Relaxed structures from a DFT study of interstitial N near the interface of Si4O5N2 on Si(001)

They can include metastable forms and reference structures, such as a clean host or a free molecule. Learned potentials proposed many of the starting structures, and made any amorphous part.

A periodic cell (H6N23O54Si154, charge +1), relaxed in r2SCAN:
237
Lattice="11.5491 0 0 0 11.5491 0 -0.5436 -0.5228 28.8671" pbc="T T T"
Si 2.291 3.145 0.224
O 10.942 7.251 0.162
O 0.392 11.512 0.338
O 3.301 11.453 0.346
Si 10.277 11.465 0.501
Si 9.367 3.834 0.573
O 5.068 6.007 0.59
Si 4.958 11.268 0.624
Si 4.521 7.53 0.665
Si 5.271 3.284 0.781
Si 9.499 7.442 0.995
Si 1.846 0.004 1.103
Si 2.225 7.543 1.075
N 1.78 3.82 1.659
Si 9.514 1.798 1.835
O 5.516 8.063 1.843
Si 9.558 9.589 1.939
Si 5.417 5.23 2.035
Si 5.486 1.478 2.131
Si 9.359 5.523 2.23
Si 1.74 5.494 2.329
Si 5.518 9.658 2.28
Si 1.754 2.164 2.422
Si 1.806 9.519 2.392
Si 7.557 1.735 3.297
Si 7.358 5.608 3.408
Si 7.61 9.658 3.374
Si 11.25 1.842 3.485
Si 11.321 9.492 3.52
Si 3.701 1.762 3.648
Si 3.682 5.6 3.615
Si 11.301 5.6 3.557
Si 3.682 9.599 3.745
Si 7.483 7.621 4.7
Si 7.566 -0.07 4.824
Si 7.477 3.669 4.753
Si 11.335 11.444 4.838
Si 11.332 3.706 4.933
Si 3.694 7.567 4.923
Si 11.327 7.558 4.867
Si 3.704 3.7 4.984
Si 3.627 -0.075 5.062
Si 5.646 -0.105 6.234
Si 9.441 -0.098 6.227
Si 9.37 3.706 6.216
Si 1.72 7.559 6.218
Si 5.644 7.592 6.209
Si 9.371 7.568 6.167
Si 1.658 -0.093 6.276
Si 1.728 3.691 6.272
Si 5.651 3.682 6.262
Si 9.414 9.498 7.548
Si 1.711 1.792 7.645
Si 5.622 1.772 7.623
Si 9.425 1.797 7.609
Si 1.73 5.646 7.599
Si 5.638 5.652 7.57
Si 9.402 5.653 7.562
Si 1.7 9.497 7.561
Si 5.609 9.508 7.576
Si 3.672 1.763 8.943
Si 3.688 5.648 8.93
Si 11.339 5.646 8.942
Si 3.64 9.511 8.89
Si 7.518 9.514 8.946
Si 11.342 9.502 8.921
Si 7.519 1.765 8.984
Si 11.347 1.789 8.982
Si 7.519 5.65 8.971
Si -0.187 -0.15 10.333
Si 3.651 -0.157 10.304
Si -0.187 3.71 10.309
Si 3.677 3.692 10.274
Si 7.508 3.699 10.295
Si -0.183 7.601 10.284
Si 3.651 7.609 10.266
Si 7.518 7.598 10.3
Si 7.51 -0.147 10.359
Si 1.762 3.67 11.646
Si 5.585 3.7 11.647
Si 9.426 3.658 11.631
Si 9.454 7.619 11.638
Si 5.57 7.671 11.624
Si 1.755 -0.162 11.7
Si 5.55 -0.15 11.688
Si 9.448 -0.145 11.704
Si 1.739 7.569 11.662
Si 9.473 5.628 12.852
Si 5.526 5.71 12.862
Si 5.553 1.771 13.032
Si 1.75 5.598 12.971
Si 1.741 1.765 13.067
Si 9.437 1.774 13.067
Si 1.799 9.467 13.085
Si 5.606 9.529 13.126
Si 9.443 9.499 13.085
Si 7.507 5.79 14.05
Si -0.219 5.446 14.253
Si 3.685 5.683 14.321
Si -0.188 1.715 14.446
Si 7.474 1.734 14.387
Si 3.665 1.819 14.449
Si -0.155 9.42 14.398
Si 3.704 9.46 14.536
Si 7.551 9.626 14.519
Si 7.323 3.87 15.285
Si -0.129 7.37 15.532
Si 7.522 7.556 15.606
Si -0.186 -0.24 15.801
Si 3.728 -0.102 15.819
Si -0.265 3.62 15.834
Si 3.606 3.815 15.753
Si 3.727 7.48 15.889
Si 7.622 -0.017 16.048
Si 9.069 3.865 16.739
Si 5.62 4.449 16.802
Si 9.485 7.087 16.78
Si 1.675 6.89 16.938
Si 1.739 0.166 17.026
H 1.722 1.665 17.044
Si 5.774 6.8 16.961
Si 1.696 4.384 17.063
Si 5.585 -0.057 17.294
N 9.289 5.429 17.411
Si 9.679 -0.055 17.461
O 8.31 2.753 17.758
O 1.356 7.856 18.237
O 5.379 10.101 18.206
O 6.048 3.95 18.344
N 5.656 1.341 18.392
N 9.781 7.629 18.419
O 10.256 1.109 18.497
O 1.975 3.712 18.542
O 6.277 6.957 18.522
O 9.464 10.228 18.456
Si 6.908 2.592 18.582
Si 9.712 6 18.946
Si 1.846 -0.064 19.36
O 11.148 5.435 19.45
Si 9.385 8.931 19.421
Si 4.436 9.929 19.545
N 3.566 -0.114 19.589
O 3.418 8.661 19.556
Si 4.547 1.311 19.748
Si 1.81 8.374 19.695
N 1.051 1.483 19.94
Si 7.144 7.04 19.892
Si 10.873 1.323 20
Si 1.93 3.031 20.015
N 7.801 8.643 20.015
O 7.415 2.297 20.081
N 8.499 5.907 20.127
N 1.193 9.989 20.081
N 3.498 2.515 20.535
O 1.371 7.093 20.681
O 7.573 -0.326 20.794
O 10.132 2.515 20.822
Si 0.464 5.691 20.805
O 10.365 9.032 20.766
O 5.415 9.69 20.812
O 10.601 0.005 20.889
O 1.343 4.286 20.969
H 6.162 6.807 20.952
Si 7.021 9.726 21.066
Si 7.054 1.162 21.202
Si -0.115 10.204 21.183
N 5.375 1.128 21.294
Si 9.037 5.631 21.729
Si 3.894 1.588 22.019
N 10.774 5.858 22.023
H 2.889 0.522 22.05
Si 9.259 2.649 22.204
O 8.654 4.143 22.237
O 7.993 1.646 22.425
O 8.131 6.677 22.576
O 7.336 9.26 22.604
O 0.485 10.396 22.693
Si 7.258 7.807 23.319
O 5.668 7.426 23.374
O 10.227 2.342 23.452
O 4.018 1.998 23.592
H 1.366 4.799 23.693
Si 11 6.154 23.704
O 10.825 7.739 24.058
Si 1.008 10.888 24.171
O 2.538 -0.108 24.318
H 7.127 4.384 24.303
N 0.902 5.458 24.305
O 3.249 8.077 24.346
O 9.705 5.523 24.469
O 0.102 0.567 24.716
Si 4.731 7.501 24.687
Si 3.627 0.985 24.834
Si 10.455 1.64 24.878
N 7.864 7.736 24.928
N 7.162 4.952 25.139
N 0.896 9.473 25.13
Si 8.435 6.077 25.305
Si 10.93 8.729 25.341
O 4.936 0.219 25.403
O 4.641 6.008 25.361
O 9.177 0.872 25.513
Si 2.216 8.495 25.547
O 9.808 9.881 25.457
N 5.395 8.589 25.846
O 10.77 2.859 25.885
O 3.069 1.945 26.005
Si 1.403 5.537 25.952
Si 7.078 8.802 26.046
N 7.284 10.519 26.041
Si 5.794 5.143 26.133
O 1.85 7.065 26.238
Si 8.908 10.996 26.225
O 2.558 4.467 26.356
Si 5.943 -0.111 26.646
N 5.19 3.647 26.731
O 10.919 7.87 26.711
O 2.971 9.387 26.656
Si 3.511 3.254 26.858
N 8.909 6.113 26.944
N 0.065 5.21 27.012
Si 4.458 9.083 27.181
O 6.503 1.267 27.297
Si -0.396 3.571 27.261
O 6.325 6 27.422
Si 10.5 6.47 27.422
O 7.485 8.35 27.561
O 9.252 -0.494 27.821
O 0.821 2.616 27.804
Si 6.177 2.752 27.888
Si 7.663 6.763 27.943
N 5.101 10.526 27.889
O 4.334 7.877 28.235
O 7.579 3.411 28.368
O 10.1 3.519 28.466
N 3.311 2.828 28.557
H 1.181 7.223 28.574

A periodic cell (H6N23O54Si154, charge +1), relaxed in r2SCAN:
237
Lattice="11.5491 0 0 0 11.5491 0 -0.5436 -0.5228 28.8671" pbc="T T T"
O 10.935 7.261 0.142
O 0.389 11.329 0.327
O 3.305 11.306 0.341
Si 2.242 3.731 0.464
Si 10.287 11.405 0.49
Si 9.331 3.82 0.552
O 5.37 5.979 0.598
Si 4.654 7.426 0.598
Si 4.958 11.23 0.617
Si 2.352 7.142 0.731
Si 5.223 3.274 0.785
N 1.927 5.396 0.99
Si 9.487 7.432 0.97
Si 1.845 11.309 1.11
Si 9.554 1.78 1.806
O 5.436 8.032 1.882
Si 9.543 9.556 1.945
Si 5.484 1.452 2.111
Si 5.514 5.19 2.067
Si 1.838 1.953 2.156
Si 9.335 5.513 2.211
Si 1.815 9.186 2.288
Si 5.502 9.635 2.284
Si 1.705 5.62 2.679
Si 7.576 1.712 3.258
Si 11.365 1.885 3.383
Si 7.598 9.625 3.375
Si 7.391 5.589 3.475
Si 11.352 9.419 3.477
Si 3.679 1.763 3.585
Si 3.784 5.635 3.674
Si 11.182 5.612 3.654
Si 3.641 9.533 3.705
Si 7.491 7.616 4.736
Si 11.382 11.447 4.741
Si 7.569 -0.084 4.8
Si 7.499 3.62 4.762
Si 11.35 3.656 4.939
Si 11.301 7.581 4.941
Si 3.594 -0.09 4.99
Si 3.711 3.666 4.972
Si 3.728 7.586 5
Si 1.657 -0.111 6.245
Si 9.385 3.676 6.222
Si 1.726 7.546 6.247
Si 9.355 7.564 6.223
Si 5.625 11.418 6.182
Si 9.477 11.432 6.162
Si 1.744 3.688 6.273
Si 5.659 3.661 6.258
Si 5.674 7.583 6.263
Si 5.611 1.739 7.599
Si 1.717 1.771 7.628
Si 9.445 1.756 7.59
Si 1.736 5.63 7.617
Si 5.649 5.624 7.586
Si 9.405 5.625 7.577
Si 1.701 9.501 7.565
Si 5.616 9.52 7.585
Si 9.422 9.516 7.553
Si 3.673 1.747 8.935
Si 3.695 5.634 8.941
Si 3.643 9.509 8.893
Si 11.347 9.5 8.928
Si 7.522 1.738 8.957
Si 11.356 1.772 8.974
Si 7.525 5.628 8.985
Si 11.342 5.631 8.954
Si 7.526 9.526 8.951
Si -0.18 -0.155 10.339
Si 3.652 -0.163 10.309
Si -0.182 3.69 10.31
Si 3.68 3.673 10.274
Si 7.514 3.669 10.288
Si -0.181 7.594 10.287
Si 3.655 7.603 10.268
Si 7.523 7.594 10.294
Si 7.513 -0.147 10.367
Si 9.429 3.64 11.63
Si 1.766 3.657 11.647
Si 5.592 3.682 11.643
Si 9.455 7.614 11.641
Si 5.577 7.668 11.623
Si 1.759 -0.166 11.708
Si 5.551 -0.153 11.692
Si 9.453 -0.145 11.709
Si 1.742 7.564 11.665
Si 9.474 5.616 12.846
Si 5.532 5.698 12.853
Si 5.555 1.765 13.039
Si 1.751 5.589 12.968
Si 1.743 1.76 13.076
Si 9.441 1.768 13.077
Si 1.801 9.464 13.091
Si 5.608 9.525 13.128
Si 9.444 9.497 13.088
Si 7.51 5.781 14.047
Si -0.219 5.438 14.252
Si 3.689 5.676 14.315
Si 7.476 1.729 14.394
Si -0.154 9.42 14.405
Si -0.185 1.712 14.455
Si 3.668 1.817 14.455
Si 3.707 9.461 14.54
Si 7.551 9.629 14.525
Si 7.322 3.865 15.29
Si -0.128 7.364 15.527
Si 7.523 7.553 15.596
Si -0.184 -0.239 15.812
Si 3.732 -0.1 15.827
Si -0.266 3.617 15.843
Si 3.606 3.814 15.755
Si 3.728 7.476 15.88
Si 7.622 -0.013 16.062
Si 9.065 3.862 16.747
Si 5.619 4.451 16.805
Si 9.484 7.088 16.774
Si 1.678 6.886 16.933
Si 1.744 0.173 17.032
H 1.725 1.672 17.041
Si 5.774 6.802 16.953
Si 1.698 4.38 17.07
Si 5.583 -0.044 17.313
N 9.284 5.432 17.405
Si 9.681 -0.043 17.474
O 8.304 2.76 17.774
O 1.363 7.86 18.226
O 5.37 10.108 18.213
O 6.042 3.958 18.348
N 5.653 1.347 18.422
N 9.778 7.634 18.412
O 10.25 1.118 18.517
O 1.982 3.711 18.549
O 6.274 6.974 18.511
O 9.471 10.234 18.46
Si 6.902 2.602 18.603
Si 9.705 6.005 18.94
Si 1.847 -0.056 19.366
O 11.14 5.436 19.44
Si 9.387 8.934 19.42
N 3.563 -0.107 19.61
O 3.416 8.666 19.56
Si 4.432 9.936 19.554
Si 1.808 8.377 19.687
Si 4.543 1.318 19.783
N 1.049 1.487 19.95
Si 7.137 7.055 19.884
Si 10.87 1.325 20.022
Si 1.927 3.036 20.027
N 7.8 8.657 20.01
O 7.405 2.321 20.106
N 8.486 5.916 20.114
N 1.188 9.992 20.064
N 3.49 2.524 20.562
O 1.362 7.098 20.67
O 7.564 -0.304 20.788
Si 0.452 5.698 20.798
O 10.368 9.028 20.764
O 5.415 9.699 20.816
O 10.601 0.001 20.903
O 10.14 2.512 20.86
H 6.15 6.822 20.939
O 1.33 4.293 20.97
Si 7.021 9.743 21.061
Si 7.05 1.179 21.224
Si -0.109 10.2 21.18
N 5.371 1.147 21.333
Si 9.02 5.641 21.716
N 10.754 5.872 22.005
H 2.895 0.53 22.081
Si 3.887 1.608 22.059
Si 9.254 2.667 22.232
O 8.632 4.155 22.223
O 8 1.648 22.445
O 8.118 6.695 22.554
O 7.341 9.281 22.598
O 0.522 10.383 22.676
O 5.662 7.446 23.348
Si 7.251 7.825 23.302
O 10.198 2.416 23.511
O 3.978 2.038 23.632
H 1.308 4.75 23.656
Si 10.982 6.158 23.687
O 10.828 7.739 24.068
Si 1.014 10.898 24.158
H 7.125 4.373 24.285
N 0.888 5.449 24.255
O 3.249 8.109 24.318
O 2.531 -0.078 24.353
O 9.679 5.529 24.44
O 0.077 0.565 24.654
Si 4.724 7.517 24.662
Si 3.604 1.025 24.886
Si 10.473 1.66 24.904
N 7.854 7.749 24.909
N 7.141 4.952 25.113
N 0.895 9.491 25.124
O 4.621 6.022 25.329
Si 8.412 6.085 25.282
Si 10.926 8.753 25.334
O 4.927 0.251 25.414
O 9.802 9.907 25.424
Si 2.212 8.504 25.522
O 9.193 0.906 25.555
N 5.393 8.604 25.82
O 10.909 2.808 25.94
Si 1.371 5.54 25.903
Si 7.076 8.82 26.027
N 7.281 10.54 26.025
O 3.055 1.95 26.095
Si 5.767 5.14 26.102
O 1.822 7.068 26.171
Si 8.909 11.01 26.221
O 2.52 4.484 26.35
Si 5.942 -0.093 26.646
N 5.149 3.664 26.735
O 10.899 7.923 26.723
O 2.968 9.344 26.671
Si 3.455 3.291 26.935
N 0.017 5.256 26.942
N 8.892 6.14 26.915
Si 4.471 9.084 27.166
O 6.499 1.283 27.301
Si -0.391 3.624 27.294
O 6.313 6.033 27.359
Si 10.478 6.503 27.392
O 7.476 8.368 27.546
O 9.247 11.027 27.818
Si 6.123 2.761 27.889
Si 7.646 6.776 27.911
N 5.105 10.526 27.879
O 0.799 2.828 28.041
O 4.411 7.882 28.24
O 7.498 3.438 28.416
O 9.986 3.599 28.387
H 1.187 7.185 28.404
N 3.255 3.011 28.655

A periodic cell (H6N23O54Si154, charge +1), relaxed in r2SCAN:
237
Lattice="11.5491 0 0 0 11.5491 0 -0.5436 -0.5228 28.8671" pbc="T T T"
O 10.933 7.242 0.16
Si 2.187 3.276 0.343
O 0.398 11.319 0.34
O 3.297 11.304 0.36
Si 10.293 11.416 0.502
Si 9.363 3.817 0.556
O 5.046 6.016 0.594
Si 4.956 11.245 0.619
Si 4.549 7.552 0.66
Si 5.196 3.268 0.778
Si 9.491 7.426 0.989
Si 2.261 7.702 1.065
Si 1.844 11.347 1.128
N 1.563 4.505 1.221
Si 9.556 1.788 1.827
O 5.543 8.065 1.849
Si 5.386 5.224 2.03
Si 9.543 9.566 1.955
Si 5.499 1.468 2.123
Si 1.821 1.852 2.239
Si 9.368 5.514 2.233
Si 1.679 5.748 2.297
Si 5.533 9.656 2.297
Si 1.809 9.464 2.496
Si 7.581 1.726 3.271
Si 11.341 1.903 3.41
Si 7.35 5.603 3.385
Si 7.613 9.657 3.397
Si 3.699 1.753 3.602
Si 3.655 5.646 3.591
Si 11.283 5.695 3.587
Si 11.293 9.525 3.553
Si 3.71 9.616 3.785
Si 7.481 3.669 4.73
Si 7.475 7.612 4.702
Si 7.573 -0.055 4.827
Si 11.345 -0.038 4.815
Si 3.672 3.719 4.925
Si 11.359 3.749 4.886
Si 11.293 7.607 4.928
Si 3.695 7.571 4.952
Si 3.638 -0.046 5.076
Si 5.655 -0.085 6.239
Si 9.452 -0.063 6.217
Si 5.632 3.694 6.212
Si 9.389 3.722 6.175
Si 1.715 7.589 6.232
Si 5.648 7.603 6.222
Si 9.337 7.599 6.198
Si 1.657 -0.071 6.269
Si 1.728 3.712 6.252
Si 9.403 5.656 7.549
Si 1.707 1.815 7.634
Si 5.614 1.803 7.609
Si 9.428 1.83 7.596
Si 5.628 5.649 7.555
Si 1.729 5.658 7.593
Si 1.701 9.525 7.568
Si 5.613 9.527 7.579
Si 9.409 9.535 7.553
Si 3.668 1.784 8.934
Si 3.685 5.66 8.924
Si 11.337 5.659 8.934
Si 3.642 9.531 8.892
Si 11.337 9.522 8.921
Si 7.517 1.797 8.967
Si 11.346 1.81 8.973
Si 7.516 5.656 8.956
Si 7.514 9.541 8.951
Si -0.189 -0.13 10.326
Si 3.651 -0.135 10.3
Si -0.189 3.725 10.305
Si 3.67 3.706 10.27
Si 7.503 3.717 10.292
Si -0.184 7.613 10.275
Si 3.651 7.622 10.259
Si 7.517 7.61 10.284
Si 7.504 -0.115 10.351
Si 1.758 3.683 11.644
Si 5.581 3.715 11.643
Si 9.424 3.672 11.627
Si 9.451 7.628 11.629
Si 5.571 7.683 11.616
Si 1.751 -0.147 11.695
Si 5.548 -0.129 11.685
Si 9.444 -0.126 11.695
Si 1.737 7.581 11.656
Si 9.47 5.641 12.847
Si 5.521 5.723 12.857
Si 5.549 1.789 13.031
Si 1.746 5.612 12.966
Si 1.736 1.777 13.064
Si 9.433 1.786 13.062
Si 1.797 9.478 13.077
Si 5.605 9.542 13.115
Si 9.438 9.512 13.072
Si 7.504 5.799 14.048
Si -0.223 5.455 14.251
Si 3.681 5.695 14.319
Si -0.193 1.722 14.444
Si 7.472 1.743 14.386
Si 3.66 1.829 14.448
Si -0.161 9.429 14.391
Si 3.702 9.47 14.529
Si 7.548 9.635 14.514
Si 7.318 3.878 15.283
Si -0.133 7.379 15.528
Si 7.521 7.565 15.601
Si 3.602 3.825 15.75
Si -0.192 -0.234 15.797
Si 3.723 -0.094 15.814
Si -0.268 3.627 15.831
Si 3.725 7.491 15.886
Si 7.616 -0.01 16.045
Si 9.063 3.868 16.741
Si 5.616 4.456 16.802
Si 9.482 7.091 16.782
Si 1.672 6.896 16.935
Si 1.734 0.17 17.024
H 1.714 1.669 17.037
Si 5.773 6.809 16.961
Si 1.693 4.387 17.066
Si 5.577 -0.051 17.296
N 9.287 5.433 17.407
Si 9.674 -0.055 17.464
O 8.303 2.757 17.756
O 1.349 7.858 18.232
O 5.372 10.102 18.198
O 6.044 3.953 18.34
N 5.646 1.345 18.391
N 9.776 7.63 18.418
O 10.25 1.104 18.5
O 1.974 3.709 18.538
O 6.281 6.96 18.516
O 9.454 10.224 18.45
Si 6.901 2.592 18.585
Si 9.709 6 18.948
Si 1.841 -0.065 19.36
O 11.145 5.437 19.446
Si 9.38 8.93 19.424
O 3.414 8.658 19.544
Si 4.431 9.927 19.54
N 3.56 -0.116 19.582
Si 1.805 8.372 19.692
Si 4.539 1.31 19.753
N 1.046 1.481 19.935
Si 7.141 7.037 19.895
Si 10.868 1.317 20.006
Si 1.925 3.029 20.016
N 7.797 8.641 20.017
O 7.407 2.291 20.08
N 8.494 5.902 20.124
N 1.189 9.987 20.071
N 3.49 2.512 20.539
O 1.366 7.091 20.675
O 7.565 -0.331 20.795
O 10.122 2.507 20.821
Si 0.456 5.689 20.808
O 10.365 9.028 20.761
O 5.409 9.686 20.805
O 10.604 -0.003 20.894
H 6.15 6.801 20.945
O 1.335 4.283 20.964
Si 7.013 9.721 21.07
Si 7.045 1.157 21.206
Si -0.112 10.195 21.186
N 5.367 1.124 21.296
Si 9.03 5.624 21.731
H 2.88 0.514 22.047
Si 3.885 1.581 22.029
N 10.765 5.852 22.022
Si 9.254 2.64 22.209
O 8.648 4.134 22.232
O 7.983 1.642 22.426
O 8.116 6.673 22.561
O 7.32 9.25 22.606
O 0.505 10.366 22.686
Si 7.247 7.795 23.321
O 10.224 2.321 23.446
O 5.658 7.407 23.372
O 4.004 1.987 23.6
H 1.302 4.741 23.724
Si 10.986 6.146 23.71
O 10.808 7.731 24.054
Si 1.021 10.86 24.17
O 2.551 -0.134 24.323
H 7.1 4.36 24.323
N 0.89 5.458 24.308
O 3.242 8.06 24.348
O 9.679 5.513 24.456
O 0.106 0.539 24.687
Si 4.725 7.489 24.69
Si 3.622 0.975 24.852
Si 10.483 1.631 24.878
N 7.856 7.724 24.926
N 0.894 9.448 25.132
N 7.137 4.935 25.153
Si 8.415 6.058 25.31
Si 10.925 8.711 25.346
O 4.947 0.223 25.406
O 4.627 6.005 25.376
O 9.209 0.873 25.539
O 9.809 9.869 25.467
Si 2.211 8.467 25.554
O 10.853 2.857 25.843
N 5.396 8.596 25.829
O 3.058 1.918 26.026
Si 1.386 5.513 25.965
Si 7.079 8.802 26.041
N 7.292 10.522 26.045
Si 5.766 5.122 26.153
O 1.847 7.041 26.248
Si 8.919 10.993 26.234
O 2.531 4.434 26.353
Si 5.952 -0.103 26.652
O 10.913 7.836 26.705
O 2.968 9.361 26.662
N 5.149 3.636 26.759
Si 3.459 3.224 26.913
N 8.895 6.1 26.944
N 0.054 5.18 27.022
Si 4.465 9.085 27.168
O 6.506 1.272 27.315
Si -0.365 3.518 27.27
O 6.311 5.991 27.431
Si 10.493 6.434 27.422
O 7.478 8.343 27.556
O 0.788 2.526 27.848
O 9.254 11.038 27.833
Si 6.131 2.746 27.917
Si 7.652 6.755 27.939
N 5.101 10.526 27.886
O 4.384 7.879 28.227
O 10 3.467 28.347
O 7.5 3.428 28.456
N 3.242 2.811 28.6
H 1.133 7.381 28.598

A periodic cell (H6N23O54Si154, net moment 1 μB), relaxed in r2SCAN:
237
Lattice="11.5491 0 0 0 11.5491 0 -0.5436 -0.5228 28.8671" pbc="T T T"
O 10.839 7.488 0.072
O 0.404 11.334 0.328
O 3.3 11.296 0.34
Si 10.306 11.408 0.502
Si 9.292 3.85 0.552
O 4.968 6.059 0.591
Si 4.562 7.625 0.587
Si 4.953 11.261 0.614
Si 2.189 3.45 0.665
Si 2.261 7.98 0.709
Si 5.176 3.294 0.819
N 1.562 6.486 0.951
Si 9.448 7.484 0.983
Si 1.849 11.333 1.147
Si 9.561 1.789 1.799
O 5.538 8.076 1.818
Si 5.404 5.269 2.009
Si 9.536 9.588 1.978
Si 5.489 1.468 2.128
Si 1.759 5.333 2.123
Si 9.39 5.53 2.198
Si 1.842 1.775 2.278
Si 5.54 9.665 2.282
Si 1.824 9.459 2.462
Si 7.585 1.715 3.26
Si 11.338 1.824 3.422
Si 7.371 5.61 3.361
Si 7.609 9.65 3.405
Si 3.646 5.544 3.55
Si 11.351 5.478 3.488
Si 11.319 9.426 3.53
Si 3.716 1.707 3.647
Si 3.718 9.557 3.766
Si 7.484 3.657 4.71
Si 7.493 7.59 4.695
Si 7.575 -0.067 4.827
Si 11.356 7.456 4.818
Si 11.351 11.418 4.8
Si 11.349 3.64 4.911
Si 3.702 3.665 4.941
Si 3.702 7.502 4.897
Si 3.652 11.437 5.076
Si 9.399 7.508 6.134
Si 5.651 3.655 6.225
Si 9.378 3.671 6.182
Si 1.732 7.516 6.196
Si 5.648 7.542 6.194
Si 5.664 11.418 6.244
Si 9.465 11.425 6.206
Si 1.741 3.657 6.252
Si 1.665 11.418 6.261
Si 9.412 5.609 7.546
Si 1.704 9.458 7.542
Si 9.437 9.455 7.513
Si 1.721 1.759 7.627
Si 5.631 1.757 7.611
Si 9.434 1.769 7.591
Si 1.742 5.609 7.585
Si 5.649 5.611 7.559
Si 5.622 9.466 7.563
Si 3.679 1.738 8.93
Si 3.696 5.616 8.921
Si 11.349 5.615 8.93
Si 3.647 9.479 8.874
Si 7.538 9.471 8.922
Si 11.35 9.469 8.907
Si 7.53 1.738 8.97
Si 11.356 1.764 8.965
Si 7.53 5.613 8.959
Si -0.181 -0.177 10.316
Si 3.658 -0.185 10.288
Si 7.52 -0.182 10.337
Si -0.179 3.681 10.3
Si 3.682 3.663 10.268
Si 7.519 3.667 10.289
Si -0.178 7.571 10.276
Si 3.658 7.58 10.258
Si 7.529 7.565 10.29
Si 1.768 3.645 11.64
Si 9.435 3.631 11.626
Si 5.594 3.671 11.638
Si 5.579 7.645 11.616
Si 9.461 7.592 11.636
Si 1.76 -0.185 11.688
Si 5.559 -0.179 11.672
Si 9.454 -0.171 11.692
Si 1.744 7.546 11.657
Si 9.478 5.6 12.849
Si 5.533 5.682 12.854
Si 5.559 1.743 13.022
Si 1.752 5.574 12.966
Si 1.743 1.741 13.061
Si 9.441 1.746 13.062
Si 1.801 9.449 13.082
Si 5.611 9.507 13.119
Si 9.447 9.479 13.082
Si 7.512 5.762 14.047
Si -0.216 5.424 14.253
Si 3.689 5.66 14.313
Si -0.186 1.695 14.445
Si 7.477 1.71 14.386
Si 3.67 1.798 14.44
Si -0.153 9.406 14.403
Si 3.708 9.445 14.533
Si 7.553 9.611 14.52
Si 7.323 3.845 15.288
Si -0.128 7.35 15.529
Si 7.525 7.536 15.595
Si -0.186 -0.251 15.814
Si 3.732 -0.114 15.821
Si -0.267 3.599 15.839
Si 3.607 3.794 15.75
Si 3.728 7.46 15.878
Si 7.62 -0.028 16.062
Si 9.062 3.844 16.748
Si 5.618 4.431 16.803
Si 9.483 7.072 16.776
Si 5.774 6.784 16.949
Si 1.679 6.865 16.931
Si 1.745 0.161 17.03
H 1.727 1.66 17.041
Si 1.698 4.358 17.067
Si 5.579 -0.056 17.315
N 9.28 5.415 17.408
Si 9.68 -0.054 17.481
O 8.301 2.746 17.783
O 1.361 7.834 18.229
O 5.358 10.094 18.21
N 5.651 1.328 18.435
O 6.038 3.939 18.35
N 9.772 7.617 18.416
O 10.239 1.105 18.535
O 6.274 6.96 18.507
O 9.473 10.218 18.464
Si 6.9 2.586 18.612
O 1.979 3.693 18.551
Si 9.695 5.987 18.944
Si 1.841 -0.07 19.365
O 11.129 5.418 19.447
Si 9.385 8.919 19.424
N 3.557 -0.12 19.619
O 3.408 8.649 19.563
Si 4.422 9.921 19.553
Si 1.799 8.358 19.688
Si 4.539 1.303 19.797
Si 7.131 7.043 19.884
Si 10.864 1.309 20.04
N 1.042 1.471 19.956
Si 1.921 3.022 20.03
N 7.795 8.646 20.011
O 7.402 2.308 20.116
N 8.476 5.899 20.117
N 1.18 9.975 20.054
N 3.484 2.511 20.569
O 1.348 7.082 20.675
O 7.554 -0.316 20.797
Si 0.436 5.681 20.808
O 10.368 9.011 20.766
O 5.407 9.687 20.812
O 10.597 -0.021 20.912
O 10.144 2.49 20.895
H 6.137 6.816 20.933
O 1.323 4.279 20.971
Si 7.013 9.73 21.062
Si 7.049 1.169 21.239
Si -0.107 10.181 21.183
N 5.367 1.144 21.35
Si 9.004 5.625 21.725
N 10.739 5.847 22.014
H 2.898 0.518 22.091
Si 3.878 1.606 22.075
O 8.615 4.139 22.231
Si 9.255 2.658 22.268
O 8.004 1.629 22.459
O 8.088 6.678 22.548
O 7.315 9.263 22.597
O 0.548 10.372 22.665
Si 7.225 7.807 23.305
O 5.636 7.415 23.351
O 3.943 2.056 23.641
O 10.185 2.442 23.561
H 1.32 4.842 23.705
Si 10.949 6.184 23.695
O 10.778 7.788 23.962
Si 1.029 10.887 24.155
H 7.025 4.414 24.306
N 0.847 5.5 24.311
O 3.217 8.086 24.331
O 2.54 -0.081 24.365
O 9.646 5.564 24.458
O 0.083 0.558 24.619
Si 4.705 7.526 24.672
Si 3.589 1.044 24.909
Si 10.52 1.677 24.942
N 7.835 7.754 24.905
N 0.884 9.475 25.109
N 7.086 4.957 25.156
Si 8.367 6.087 25.309
Si 10.893 8.764 25.259
O 4.94 0.302 25.409
O 4.591 6.05 25.379
O 9.792 9.938 25.383
Si 2.195 8.492 25.548
O 9.244 0.941 25.62
N 5.386 8.668 25.766
O 11.055 2.793 25.967
Si 1.326 5.558 25.973
Si 7.068 8.851 26.009
N 7.291 10.575 26.021
O 3.018 1.944 26.125
Si 5.713 5.15 26.165
O 1.834 7.07 26.246
Si 8.924 11.026 26.233
O 2.442 4.456 26.391
Si 5.953 -0.048 26.644
O 10.857 7.876 26.593
O 2.97 9.38 26.647
N 5.071 3.678 26.791
N 8.831 6.143 26.936
Si 3.378 3.281 27.007
N -0.033 5.266 26.992
Si 4.481 9.142 27.132
O 6.512 1.329 27.296
Si -0.406 3.627 27.345
O 6.267 6.013 27.433
Si 10.421 6.531 27.384
O 7.439 8.383 27.526
O 9.26 10.983 27.825
Si 6.062 2.769 27.928
Si 7.595 6.798 27.94
N 5.097 10.582 27.863
O 0.671 2.831 28.242
O 4.518 7.921 28.17
O 9.834 3.573 28.254
H 1.254 8.179 28.376
O 7.392 3.475 28.515
N 3.166 2.94 28.718
